Q: What does r2SCAN+rVV10 give for Te<sub>0.59</sub>Sb<sub>0.17</sub>Ge<sub>0.13</sub>Se<sub>0.11</sub> glass (remark: a learned potential made the glass; this method failed its lab check; its conductivities tend to be low)?
A: The Allen–Feldman thermal conductivity κ<sub>AF</sub> at room temperature is 0.147 W m⁻¹ K⁻¹ and the thermal diffusivity α at room temperature is 0.124 mm²/s.

Task: estimate the r2SCAN+rVV10 result for amorphous Ge6Sb6Te88 (remark: a learned potential made the glass; this method failed its lab check; its conductivities tend to be low).
Answer: Allen–Feldman thermal conductivity κ<sub>AF</sub> at room temperature 0.141 W m⁻¹ K⁻¹ and thermal diffusivity α at room temperature 0.125 mm²/s

Q: What does r2SCAN+rVV10 give for Hf<sub>0.51</sub>Ti<sub>0.39</sub>Zr<sub>0.1</sub>O<sub>2</sub> glass (remark: a learned potential made the glass; this method failed its lab check; its conductivities tend to be low)?
A: The Allen–Feldman thermal conductivity κ<sub>AF</sub> at room temperature is 0.885 W m⁻¹ K⁻¹ and the thermal diffusivity α at room temperature is 0.347 mm²/s.

Q: What does r2SCAN+rVV10 give for Al<sub>0.6</sub>Zr<sub>0.4</sub>O<sub>1.7</sub> glass (remark: a learned potential made the glass; this method failed its lab check; its conductivities tend to be low)?
A: The Allen–Feldman thermal conductivity κ<sub>AF</sub> at room temperature is 1.15 W m⁻¹ K⁻¹ and the thermal diffusivity α at room temperature is 0.461 mm²/s.

Q: What does r2SCAN+rVV10 give for amorphous Al41B37Mg22 oxide (remark: a learned potential made the glass; this method failed its lab check; its conductivities tend to be low)?
A: The Allen–Feldman thermal conductivity κ<sub>AF</sub> at room temperature is 1.05 W m⁻¹ K⁻¹ and the thermal diffusivity α at room temperature is 0.462 mm²/s.

Task: estimate the r2SCAN+rVV10 result for Si<sub>0.68</sub>Li<sub>0.21</sub>Y<sub>0.11</sub>O<sub>1.63</sub> glass (remark: a learned potential made the glass; this method failed its lab check; its conductivities tend to be low).
Answer: Allen–Feldman thermal conductivity κ<sub>AF</sub> at room temperature 0.865 W m⁻¹ K⁻¹ and thermal diffusivity α at room temperature 0.435 mm²/s

Q: What does r2SCAN+rVV10 give for Se<sub>0.75</sub>Ge<sub>0.16</sub>Te<sub>0.09</sub> glass (remark: a learned potential made the glass; this method failed its lab check; its conductivities tend to be low)?
A: The Allen–Feldman thermal conductivity κ<sub>AF</sub> at room temperature is 0.132 W m⁻¹ K⁻¹ and the thermal diffusivity α at room temperature is 0.105 mm²/s.

Task: estimate the r2SCAN+rVV10 result for amorphous Sb18Se53S29 (remark: a learned potential made the glass; this method failed its lab check; its conductivities tend to be low).
Answer: Allen–Feldman thermal conductivity κ<sub>AF</sub> at room temperature 0.134 W m⁻¹ K⁻¹ and thermal diffusivity α at room temperature 0.101 mm²/s